Simulation summary

Q: What does r2SCAN give for C1 N5 Ti6 (C2/m) (+2% biaxial strain parallel to (100))?
A: The distance from nitrogen to the furthest atom in its first coordination sphere is 2.206 Å and the strain along the (100) plane normal is -1.151 %.